ZnLi$_2$GeSe$_2$S$_2$ (C2) / r2SCAN+rVV10 / volume 21.2 Å³ per atom